At the RPBE + dilute-defect thermodynamics level, Os2Al3 (I4/mmm) (0.2 at.% excess Al) (remark: the same calculation in r2SCAN missed its lab check on diffusion in compounds; a lower path may exist; uses lower magnetic states in which it wasn't relaxed) shows an effective Ea of diffusion by the Os vacancy mechanism at 300 °C, basal plane, sum of formation and migration energies of 3.10 eV, a Q2V,eff (⟂ c, 300 °C), E_f,2V + Em,2V of 4.19 eV and an effective activation energy of diffusion perpendicular to the c axis at 300 °C, Os interstitial mechanism, formation and migration included of 7.27 eV.